DFT results

formula, symmetry, case, functional, remark, result
an isolated pair of neutral He and Cl atoms, -, "lowest electronic state found, relative to the separate atoms", scalar-relativistic MP2, not checked against measurements, potential energy of interaction with the atoms 0.05 Å apart 7008.4 eV; potential energy of interaction with the atoms 0.07 Å apart 4487.6 eV; potential energy of interaction with the atoms 0.1 Å apart 2682.2 eV; potential energy of interaction with the atoms 0.125 Å apart 1892.1 eV; potential energy of interaction with the atoms 0.15 Å apart 1402.1 eV; potential energy of interaction with the atoms 0.2 Å apart 857.7 eV
BaPdAs2, Cmcm, "r2SCAN structure, axes c < a < b", LAK, -, "resistivity–mean free path product for transport along a, constant-λ approximation 20.3 ×10⁻¹⁶ Ω m²; ρ₀λ product along b (constant mean free path approximation) 73.9 ×10⁻¹⁶ Ω m²; ρ₀λ product along c (constant mean free path approximation) 15.8 ×10⁻¹⁶ Ω m²; ρλ product (constant mean free path, from the direction-averaged conductivity) 23.8 ×10⁻¹⁶ Ω m²"
gas-phase dissociative electron attachment e⁻ + GaMe3(CO) → GaMe2(CO)⁻ + CH3, -, -, ωB97M-V//ωB97X-D3(BJ), not checked against measurements, thermochemical threshold at 0 K 2.29 eV
CuCl adsorbed on Al-terminated θ-CuAl2(001) precovered with 2.7 Al per nm², -, cell cross-section 1.46 nm^2, rev-vdW-DF2, the surface itself rearranges; an adsorbed state may be short-lived, "Bader net charge Q_ads -1.95 e; work function change upon adsorption, ΔΦ 0.14 eV; highest-frequency harmonic mode of the adsorbate 275 cm⁻¹"
MnP-type MoAs, Pnma, "DFT-r2SCAN optimised structure, b0 < a0 < c0", r²SCAN + SOC, -, "resistivity–mean free path product for transport along a, constant-λ approximation 15.5 ×10⁻¹⁶ Ω m²; ρ₀λ product along b (constant mean free path approximation) 17.7 ×10⁻¹⁶ Ω m²; ρ₀λ product along c (constant mean free path approximation) 28.3 ×10⁻¹⁶ Ω m²; ρλ product (constant mean free path, from the direction-averaged conductivity) 19.2 ×10⁻¹⁶ Ω m²"
non-crystalline In–Ga–Zn oxide with [In]:[Ga]:[Zn] = 3:1:2, -, "O atom (bonded to 2 In, 1 Ga and 1 Zn; 3.48 Å from the defect) at an O vacancy (charge 0; the missing O was bonded to 1 In, 1 Ga and 2 Zn; nearest metals Ga at 1.8 Å, Zn at 1.9 Å, Zn at 2.4 Å, In at 2.5 Å and In at 3.4 Å)", HSE06 on r²SCAN geometries, such values missed their lab check; a learned potential made the glass, C_Q(¹⁷O) 4.19 MHz
GaAs, F4̄3m, "iron on a gallium site at a coherent twin boundary (CTB) on (111), rotation twin, q = 0", r²SCAN (VASP), -, magnetic moment of the iron atom on the lattice site closest to the fault 3.57 μB; magnetic moment of the iron atom at a site remote from the fault plane 3.57 μB
bilayer of MoSSe (S-Mo-Se from the bottom) on MoSSe (Se-Mo-S from the bottom) sliding from AbA BcB to AbA CaC stacking, -, "registry given bottom first, anions in caps", DFT-LDA, not checked against measurements, shear domain wall energy γDW from the Frenkel-Kontorova model 1.109 eV/nm; energy per unit length of a tensile strain soliton (FK model) 1.772 eV/nm; tensile DW width (FK model) 5.41 nm